Simulation summary

compound	space group	system	method	remark	result
monoclinic HPbSeBr	#12	neutral Se-on-Pb antisite (Se_Pb), vs. pure elements, 24 atoms/cell	HSE	doubtful: it includes the strain energy of another functional's geometry	defect formation energy 1.7 eV
tetragonal Sr4Au2O	#139	-	HSE	doubtful: it includes the strain energy of another functional's geometry	energy of formation -1.2 eV per atom
Fe2Hf3Si4	C2/m	(010) surface, 5.8 Å film	PBEsol+DMFT	-	largest lasting moment of a d shell in the paramagnet 1.956 μB; largest instantaneous moment of a d shell 2.338 μB
Sb2OS2	Cmc21	(110) surface, 11.1 Å film	HSE	-	electron affinity 3.8 eV
W2B3	Imm2	neutral W vacancy (8-fold site), 25-atom cell	TM	-	density of states within about 0.4 eV of the Fermi level 0.246 states/eV per atom
SrGe2As2	-	ultrathin sheet	HSEsol	-	ionization potential 4.7 eV
orthorhombic CsAlH2	#63	-	HSE	-	calculated band gap 1.4 eV
GaF3	R-3m	-	GGA-PBEsol	doubtful: two programs disagree under PBEsol	Poisson's ratio (Hill average) 0.291; longitudinal speed of sound in a polycrystal 7.106 km/s; transverse speed of sound in a polycrystal 3.856 km/s
InSnBi	P3m1	(11-20) surface, 6.8 Å film	r²SCAN	-	surface energy 0.2 J/m²
tetragonal BaMgCuAs2	#119	-	DFT-LDA	-	density of states within about 0.4 eV of the Fermi level 0.462 states/eV per atom
cubic ScCoPdAl(110)	#216	film thickness 8.7 Å	GGA-PBEsol	-	work function 4.0 eV
pyrite-type SiN2	-	Mo at the Si position (Mo_Si), 1-in-16 replacement	DFT-LDA	-	net spin moment of the cell 2 μB; largest spin moment on one atom 1.583 μB
trigonal Pd2NiSb6	#162	-	GGA-PBEsol	-	lowest optical phonon at the zone centre (negative if imaginary) 59.98 cm⁻¹
trigonal Zn3S2Se	#157	-	Stillinger-Weber (force field)	-	volume 21 Å³ per atom
triclinic Y8IrZn2	#2	neutral vacant Zn site (Va_Zn), vs. pure elements, 33 atoms/cell	BEEF-vdW	doubtful: it includes the strain energy of another functional's geometry	defect formation energy 1.4 eV
triclinic Sc3S4	#2	P at the S position (P_S) (4-fold site), 1-in-16 replacement	HSE	-	density of states within about 0.4 eV of the Fermi level 0.218 states/eV per atom